Computed values

formula	symmetry	system	method	result
HfSnGe2O8	Imm2	neutral Sn-on-Ge antisite (site 1 of 2), 36-atom cell	HSE12s+SOC	computed max. energy gap near EF 4.109 eV; computed energy of the lowest unoccupied state relative to the highest occupied state 4.109 eV
SnSi9	I-4	neutral Si-on-Sn antisite, 40-atom cell	M11	computed max. energy gap near EF 5.457 eV; computed energy of the lowest unoccupied state relative to the highest occupied state 5.457 eV
Ca2Bi2O7	Imma	Zr substituting for Bi (site 1 of 2), 1 in 8	HISS	computed max. energy gap near EF 1.264 eV; computed energy of the lowest unoccupied state relative to the highest occupied state 0.620 eV; total spin moment per cell 1 μ_B; highest spin magnetic moment among all atomic sites 0.445 μ_B
Ag2VAsO6	P-1	K-on-Ag substitution (3-fold site), 1 in 8	DD-RSH-CAM	computed max. energy gap near EF 3.897 eV; computed energy of the lowest unoccupied state relative to the highest occupied state 3.897 eV